First-principles data

Rh8Cu (110) (I4/mmm), 16.9 Å thin film
functional: HSE06
theoretical band gap: 0.00 eV

Y3Te2Se (110) (I4/mmm), 11.8 Å thin film
functional: HSE06
theoretical band gap: 0.00 eV

In2O3 (C2/m)
functional: HSE06@PBE
theoretical band gap: 2.45 eV
experiment: In2O3 (cubic bixbyite, Ia-3): optical gap = 3.75 eV

Co2Pd3 (10-11) (R-3m), 9.2 Å thin film
functional: N12
theoretical band gap: 0.00 eV

MgZn2V2O8 (C2/m)
functional: HISS
theoretical band gap: 5.44 eV

Hf4Zr4Ir4Co3Ni (P-43m)
functional: PBEsol+DMFT
remark: not the ground state
theoretical band gap: 0.00 eV

CdNiF4 (100) (Cmmm), 10.4 Å thin film
functional: PBEsol+DMFT
theoretical band gap: 5.75 eV

PbSnSe2 (R3m)
functional: HSE06
theoretical band gap: 0.68 eV